r2SCAN meta-GGA run on monoclinic Pt₃PdTe₈ in C2/m, monoclinic, S substitutional on Te (site 1 of 3), 1-in-24 replacement finished: lattice parameter along the a axis = 10.88 Å, b-axis lattice constant = 8.061 Å, c lattice constant = 8.858 Å, ⟨dNN⟩ (dopant site, 3-fold coordination) = 2.497 Å, per-atom volume change ΔV/V0 = -0.572 %
HSE06 hybrid DFT run on rhombohedral CdHg₃Se₂Te₂ in R3m, rhombohedral, (112̄0) surface plane, d_slab = 6.7 Å (remark: doubtful: it includes the strain energy of another functional's geometry) finished: surface energy = 0.2 J/m2
optB86b-vdW run on hexagonal SrCd₆Zn₄ in P6̄m2, hexagonal finished: near-Fermi-level density of states (DOS, window half-width ≈ 0.4 eV) = 0.298 states/eV per atom
HSE06 hybrid DFT run on tetragonal Co₄Ga₃Ge in P4/mmm, tetragonal, (110) surface plane, d_slab = 8.0 Å finished: calculated VBM–CBM gap = 0.0 eV
r2SCAN+D3(BJ) run on monoclinic Bi₂Sb₄Se₃Te₆ in Cm, monoclinic, 2D form, 2 ML (remark: doubtful) finished: electron affinity = 4.5 eV
TPSS run on tetragonal ordered Ge₀.₆₂₅Si₀.₃₇₅ in P4̄m2, tetragonal, neutral Si antisite on the Ge site (site 1 of 3), supercell size: 32 atoms, chemical potential limit: Ge-rich (remark: doubtful: it includes the strain energy of another functional's geometry) finished: defect formation enthalpy ΔHf = -0.1 eV
r2SCAN meta-GGA run on rhombohedral BaCoF₆ in R3̄m, rhombohedral, (112̄0) surface plane, d_slab = 7.3 Å finished: largest single-site spin moment (m_max) = 3.445 Bohr magnetons
r2SCAN meta-GGA run on rhombohedral NiCu₃Al in R3m, rhombohedral, (112̄0) surface plane, d_slab = 5.2 Å finished: total magnetic moment per atom = 0.1 μB per atom
r2SCAN meta-GGA run on wurtzite MgSe in P63mc, Sb substituting for Mg, 1 in 24 finished: substitutional energy = 4.4 eV
DFT (PBEsol) run on Y6GeP2Se3 in P-1, neutral Se vacancy (site 1 of 2), 36-atom cell (remark: doubtful: it relaxed to a cell whose proportions differ from the given one's by over 8%) finished: near-Fermi-level density of states (DOS, window half-width ≈ 0.4 eV) = 0.317 states/eV per atom
r2SCAN meta-GGA run on orthorhombic InGa₂P₂As in Pmm2, orthorhombic, S substitutional on As (next to 4 Ga), 1-in-4 replacement (remark: doubtful) finished: substitutional energy = 0.5 eV
r2SCAN meta-GGA run on Al4PAs3 in I-42m, Sb substituting for P, 1 in 5 finished: substitutional energy = 1.2 eV
r2SCAN meta-GGA run on BiSeBr, Sb substituting for Se in a sheet, 1 in 12 finished: lattice parameter along the a axis = 4.155 Å, thickness excluding van der Waals radii = 3.876 Å, ⟨dNN⟩ (dopant site, 3-fold coordination) = 3.035 Å, relative variation of the area per atom = 0.046 %
r2SCAN meta-GGA run on tetragonal VIr₂Co in P4/mmm, tetragonal, Ti substitutional on vanadium, 1-in-8 replacement finished: near-Fermi-level density of states (DOS, window half-width ≈ 0.4 eV) = 0.600 states/eV per atom
DFT (PBEsol) run on hexagonal SrAu₃Zn₂ in P6/mmm, hexagonal, Sn substitutional on Zn, 1-in-12 replacement finished: near-Fermi-level density of states (DOS, window half-width ≈ 0.4 eV) = 0.410 states/eV per atom
DFT (PBEsol) run on huanzalaite (MgWO₄), (001) surface plane, d_slab = 7.4 Å finished: electron affinity = 4.1 eV
r2SCAN+rVV10 run on A15 V3Pd in Pm-3n, In substituting for V, 1 in 24 finished: substitutional energy = 0.3 eV
HSE06 hybrid DFT run on hexagonal CaYPt₄Sn₂ in P6̄m2, hexagonal, (112̄0) surface plane, d_slab = 6.8 Å finished: calculated VBM–CBM gap = 0.0 eV
r2SCAN meta-GGA run on Ta4FePt in P4/mcc, neutral Pt-on-Ta antisite, 24-atom cell finished: near-Fermi-level density of states (DOS, window half-width ≈ 0.4 eV) = 0.821 states/eV per atom
vdW-DF3-opt1 run on chalcopyrite MgSnSb₂ (remark: doubtful: it includes the strain energy of another functional's geometry) finished: ΔEf = -0.1 eV atom⁻¹
r2SCAN meta-GGA run on Cd6S5Se in P-4m2 finished: lattice parameter along the a axis = 4.192 Å, c lattice constant = 17.76 Å
r2SCAN+SOC run on monoclinic LaGa₃ in C2/m, monoclinic, (100) surface plane, d_slab = 10.9 Å (remark: doubtful: it includes the strain energy of another functional's geometry) finished: surface energy = 0.9 J/m2
DFT (PBEsol) run on rhombohedral PtNi₂Cu₄ in R3m, rhombohedral, Co substitutional on Cu (next to 6 Cu, 3 Ni and 3 Pt), dopant: Co, 25% finished: lattice parameter along the a axis = 2.569 Å, c lattice constant = 42.91 Å, ⟨dNN⟩ (dopant site, 12-fold coordination) = 2.548 Å, per-atom volume change ΔV/V0 = -0.829 %
rVV10 run on AsOF in P21, neutral H interstitial, 36-atom cell finished: net spin magnetisation per cell = 1 Bohr magnetons, largest single-site spin moment (m_max) = 0.209 Bohr magnetons
r2SCAN+D3(BJ)-ATM run on tetragonal TaNb₂Mo₅ in I4/mmm, tetragonal, neutral H interstitial defect, relative to the pure elements, supercell of 32 atoms finished: defect formation enthalpy ΔHf = -0.1 eV
HSE06 hybrid DFT run on trigonal CsKZn₂As₂ in P3̄m1, trigonal, (112̄0) surface plane, d_slab = 6.3 Å finished: calculated Eg^dir = 1.542 eV
r2SCAN meta-GGA run on In6Ga2As4Sb3P in Fmm2 finished: ΔEf = -0.3 eV atom⁻¹
r2SCAN meta-GGA run on MnFe3Ni in R3m, (11-20) surface, 6.1 Å film (remark: doubtful) finished: work function Φ = 3.9 eV
DFT (PBEsol) run on rhombohedral CoCuAl₅ in R3m, rhombohedral, (112̄0) surface plane, d_slab = 7.0 Å finished: total magnetic moment per atom = 0.1 μB per atom
BEEF-vdW run on triclinic La₃InSn₃ in P1̄, triclinic finished: near-Fermi-level density of states (DOS, window half-width ≈ 0.4 eV) = 0.757 states/eV per atom
EV93 run on tetragonal Ta₂Sn in I4/mmm, tetragonal, Ti substitutional on Ta, 1-in-18 replacement finished: near-Fermi-level density of states (DOS, window half-width ≈ 0.4 eV) = 0.515 states/eV per atom
r2SCAN meta-GGA run on tetragonal FeCo₈ in I4/mmm, tetragonal finished: total magnetic moment per atom = 1.9 μB per atom